Simulation summary

* Si5C4Ge [P1]: GFN1-xTB (tight binding) mean atomic volume 13.3 Å³ per atom
* InTaO4 [Cmcm]: GGA-PBE D_calc 6.433 g/cm^3, mean nearest-neighbour (NN) spacing 1.906 Å, a 6.064 Å, lattice constant b 9.018 Å, c 6.793 Å, mean bond length at the Ta site for 4-fold coordination 1.872 Å
* ZrSn3S4Se4 [P3m1], Cl substituting for S (site 1 of 4), 1 in 12: BLYP (remark: doubtful) net spin magnetisation per cell 0.362 μB, largest on-site spin moment 0.029 μB
* ordered Si1.5Ge1.5N4 [Cc], nitrogen-site carbon (CN) (site 4 of 8), substitution level 1/16: MACE-MPA-0+D3(BJ) (machine-learned potential) substitution energy 2.81 eV